Task: estimate the GW (G₀W₀@r2SCAN) result for CO2 (space group Cmce).
Answer: computed bandgap energy 10.7 eV

Q: What does r2SCAN+D3(BJ) give for POCl3 (space group #31)?
A: The computed bandgap energy is 5.2 eV.

Task: estimate the DFT (LDA) result for SrTaSbO6 (space group #149).
Answer: computed bandgap energy 3.0 eV

Q: What does DFT-HSE06 give for NiV2Se6 (space group #12) (on the lattice of NiNb2Se6)?
A: The computed bandgap energy is 0.0 eV.